Calculated properties

At the DFT-r2SCAN level, Sc on Ga's site next to interstitial Be in wurtzite GaN [P63mc] (in its lowest form at each charge) (remark: not checked against measurements) shows a lowest principal value of the elastic dipole (positive if it expands the crystal) (charge +2, Fermi level at the valence band top) of 12.8 eV, a middle principal value of the elastic dipole (positive if it expands the crystal) (charge +2, Fermi level at the valence band top) of 15.8 eV and a highest principal value of the elastic dipole (positive if it expands the crystal) (charge +2, Fermi level at the valence band top) of 18.9 eV. At the DFT-r2SCAN level, the S–Mg complex (S(O)–Mg(Ga)) in monoclinic gallium(III) oxide (lowest-energy structure taken separately for each charge) (remark: not checked against measurements) shows a lowest principal value of the elastic dipole (positive if it expands the crystal) (charge +3, Fermi level at the valence band top) of 10.5 eV, a middle principal value of the elastic dipole (positive if it expands the crystal) (charge +3, Fermi level at the valence band top) of 18.2 eV and a highest principal value of the elastic dipole (positive if it expands the crystal) (charge +3, Fermi level at the valence band top) of 32.6 eV. At the DD-r²SCAN level, C on N's site next to C on Si's site in beta-Si3N4 [P63/m] (in its lowest form at each charge) (remark: not checked against measurements) shows a lowest principal value of the elastic dipole (positive if it expands the crystal) (charge -3, Fermi level at the valence band top) of -1.9 eV, a middle principal value of the elastic dipole (positive if it expands the crystal) (charge -3, Fermi level at the valence band top) of 12.0 eV and a highest principal value of the elastic dipole (positive if it expands the crystal) (charge -3, Fermi level at the valence band top) of 15.0 eV. According to DFT-r2SCAN, the vacancy–B complex (Va(Be)–B(Be)) in bromellite (beryllium oxide) (lowest-energy structure taken separately for each charge) (remark: not checked against measurements) has a lowest principal value of the elastic dipole (positive if it expands the crystal) (charge -1, Fermi level at the valence band top) of -3.2 eV, a middle principal value of the elastic dipole (positive if it expands the crystal) (charge -1, Fermi level at the valence band top) of 3.0 eV and a highest principal value of the elastic dipole (positive if it expands the crystal) (charge -1, Fermi level at the valence band top) of 3.2 eV. According to DD-r²SCAN, the Ti–La complex (Ti(Zr)–La(Zr)) in monoclinic zirconium dioxide [P21/c] (lowest-energy structure taken separately for each charge) (remark: not checked against measurements) has a lowest principal value of the elastic dipole (positive if it expands the crystal) (charge -1, Fermi level at the valence band top) of 4.6 eV, a middle principal value of the elastic dipole (positive if it expands the crystal) (charge -1, Fermi level at the valence band top) of 11.5 eV and a highest principal value of the elastic dipole (positive if it expands the crystal) (charge -1, Fermi level at the valence band top) of 23.6 eV. According to DFT-r2SCAN, the Sc–C complex (Sc(Hf)–C(O)) in baddeleyite-type hafnia (lowest-energy structure taken separately for each charge) (remark: not checked against measurements) has a lowest principal value of the elastic dipole (positive if it expands the crystal) (charge +3, Fermi level at the valence band top) of 0.0 eV, a middle principal value of the elastic dipole (positive if it expands the crystal) (charge +3, Fermi level at the valence band top) of 8.6 eV and a highest principal value of the elastic dipole (positive if it expands the crystal) (charge +3, Fermi level at the valence band top) of 10.7 eV. At the DFT-HSE06 level, the Se–Sb complex (Se(Si)–Sb(Si)) in diamond cubic silicon [Fd-3m] (lowest-energy structure taken separately for each charge) shows a lowest principal value of the elastic dipole (positive if it expands the crystal) (charge +1, Fermi level at the valence band top) of 6.1 eV, a middle principal value of the elastic dipole (positive if it expands the crystal) (charge +1, Fermi level at the valence band top) of 6.1 eV and a highest principal value of the elastic dipole (positive if it expands the crystal) (charge +1, Fermi level at the valence band top) of 16.3 eV. According to DFT-r2SCAN, Ni at an interstitial site (Ni(i)) in cuprite copper(I) oxide (minimum-energy geometry along the jump path) (remark: a rival form or path lies close; not checked against measurements) has a lowest principal value of the elastic dipole (positive if it expands the crystal) (charge 0) of -0.7 eV, a middle principal value of the elastic dipole (positive if it expands the crystal) (charge 0) of 1.3 eV and a highest principal value of the elastic dipole (positive if it expands the crystal) (charge 0) of 5.0 eV. According to DFT-r2SCAN, a Cr-on-Ga substitution (Cr(Ga)) in cubic gallium arsenide (lowest-energy structure taken separately for each charge) has a lowest principal value of the elastic dipole (positive if it expands the crystal) (charge 0) of -2.1 eV, a middle principal value of the elastic dipole (positive if it expands the crystal) (charge 0) of -1.6 eV and a highest principal value of the elastic dipole (positive if it expands the crystal) (charge 0) of 4.5 eV. At the DFT-HSE06 level, Mg on Hf's site next to Ti on Hf's site in HfZrO4 [Pc] (an ordered alloy, in its lowest form at each charge) (remark: the pair may not be bound; the supercell may bias an open shell's anisotropy; not checked against measurements) shows a lowest principal value of the elastic dipole (positive if it expands the crystal) (charge -3, Fermi level at the valence band top) of -1.8 eV, a middle principal value of the elastic dipole (positive if it expands the crystal) (charge -3, Fermi level at the valence band top) of 7.1 eV and a highest principal value of the elastic dipole (positive if it expands the crystal) (charge -3, Fermi level at the valence band top) of 7.9 eV. According to DFT-HSE06, Hf at an interstitial site (Hf(i)) in theta-aluminum oxide (minimum-energy geometry along the jump path) (remark: depends on the cell's size; a rival form or path lies close; not checked against measurements) has a lowest principal value of the elastic dipole (positive if it expands the crystal) (charge +2, Fermi level at the valence band top) of 25.7 eV, a middle principal value of the elastic dipole (positive if it expands the crystal) (charge +2, Fermi level at the valence band top) of 34.6 eV and a highest principal value of the elastic dipole (positive if it expands the crystal) (charge +2, Fermi level at the valence band top) of 47.4 eV. At the DFT-HSE06 level, a vanadium-on-Si substitution complexed with a Mg-on-Si substitution in 4H-silicon carbide (lowest-energy structure taken separately for each charge) (remark: not checked against measurements) shows a lowest principal value of the elastic dipole (positive if it expands the crystal) (charge -1, Fermi level at the valence band top) of 12.5 eV, a middle principal value of the elastic dipole (positive if it expands the crystal) (charge -1, Fermi level at the valence band top) of 14.3 eV and a highest principal value of the elastic dipole (positive if it expands the crystal) (charge -1, Fermi level at the valence band top) of 14.7 eV. According to DD-r²SCAN, Na on Zn's site next to S on O's site in wurtzite ZnO [P63mc] (in its lowest form at each charge) (remark: not checked against measurements) has a lowest principal value of the elastic dipole (positive if it expands the crystal) (charge +3, Fermi level at the valence band top) of 23.3 eV, a middle principal value of the elastic dipole (positive if it expands the crystal) (charge +3, Fermi level at the valence band top) of 26.3 eV and a highest principal value of the elastic dipole (positive if it expands the crystal) (charge +3, Fermi level at the valence band top) of 28.3 eV. According to DD-r²SCAN, the Na–Na complex (Na(Mg)–Na(Mg)) in magnesium oxide [Fm-3m] (lowest-energy structure taken separately for each charge) (remark: the supercell may bias an open shell's anisotropy; not checked against measurements) has a lowest principal value of the elastic dipole (positive if it expands the crystal) (charge -1, Fermi level at the valence band top) of 10.0 eV, a middle principal value of the elastic dipole (positive if it expands the crystal) (charge -1, Fermi level at the valence band top) of 13.5 eV and a highest principal value of the elastic dipole (positive if it expands the crystal) (charge -1, Fermi level at the valence band top) of 14.0 eV. At the DFT-HSE06 level, a Ti-on-Zn substitution (Ti(Zn)) in zinc-blende ZnS (lowest-energy structure taken separately for each charge) (remark: not checked against measurements) shows a lowest principal value of the elastic dipole (positive if it expands the crystal) (charge +1, Fermi level at the valence band top) of 3.6 eV, a middle principal value of the elastic dipole (positive if it expands the crystal) (charge +1, Fermi level at the valence band top) of 3.6 eV and a highest principal value of the elastic dipole (positive if it expands the crystal) (charge +1, Fermi level at the valence band top) of 4.5 eV. According to DFT-r2SCAN, the O–Mg complex (O(P)–Mg(Ga)) in zinc-blende gallium phosphide [F-43m] (lowest-energy structure taken separately for each charge) (remark: not checked against measurements) has a lowest principal value of the elastic dipole (positive if it expands the crystal) (charge -2, Fermi level at the valence band top) of -10.2 eV, a middle principal value of the elastic dipole (positive if it expands the crystal) (charge -2, Fermi level at the valence band top) of -8.9 eV and a highest principal value of the elastic dipole (positive if it expands the crystal) (charge -2, Fermi level at the valence band top) of 4.5 eV.